Calculated properties

Task: estimate the r2SCAN with spin–orbit coupling result for holes in BaSi4O9 in P-6c2.
Answer: maximum power factor divided by relaxation time at room temperature 13 ×10¹⁰ W/(m K² s), maximum power factor divided by relaxation time at 600 K 29 ×10¹⁰ W/(m K² s) and maximum power factor divided by relaxation time at 900 K 37 ×10¹⁰ W/(m K² s)

Task: estimate the r²SCAN result for Pb2WO5 in C2/m.
Answer: rms displacement of O along the a axis at 298 K 0.144 Å, RMS atomic displacement (O, b axis, 298 K) 0.169 Å and rms vibrational amplitude of oxygen in the c direction at 298 K 0.162 Å

Q: What does r²SCAN give for CaAl2O4 in P21/c?
A: The calcium phonon band centre is 199 cm^-1, the aluminum phonon band centre is 487 cm^-1 and the oxygen phonon band centre is 477 cm^-1.

Q: What does r²SCAN give for rhombohedral calcium cyanate (CaC2O2N2) in R3c (at 300 K)?
A: The phonon frequency below which 50% of the heat is carried is 81 cm^-1 and the phonon frequency below which 90% of the heat is carried is 321 cm^-1.

Q: What does r²SCAN give for rock-salt yttrium monosulfide in Fm-3m?
A: The ħω_p is 6.9 eV, the Fermi velocity v_F (rms) is 0.92 ×10⁶ m/s, the ω_log is 15 meV, the root-mean-square phonon energy ħω_2 weighted by electron–phonon coupling is 18 meV, the λ⟨ω²⟩ is 230 meV² and the phonon energy at which the cumulative electron-phonon coupling λ(ω) reaches half its total is 13 meV.

Q: What does r²SCAN give for trigonal Ti6O in P-31m?
A: The λ_e-ph is 0.41, the partial λ of the lowest three phonon branches relative to λ_tot is 32 %, the SC transition temperature (Tc) is 0.44 K, the anisotropic superconducting transition temperature is 0.51 K, the Tc (McMillan) is 0.51 K and the Allen–Dynes T_c is 0.51 K.

Q: What does r2SCAN+U give for monoclinic Li2CoCl4 in P2/m?
A: The lithium phonon band centre is 235 cm^-1, the cobalt phonon band centre is 157 cm^-1 and the chlorine phonon band centre is 169 cm^-1.

Q: What does HSE06 give for electrons in ErAgS2 in I41md?
A: The S (600 K, doping 1e+18 cm⁻³) is -420 μV K⁻¹, the S (600 K, doping 1e+19 cm⁻³) is -229 μV K⁻¹, the S (600 K, doping 1e+20 cm⁻³) is -90 μV K⁻¹ and the S (600 K, doping 1e+21 cm⁻³) is -90 μV K⁻¹.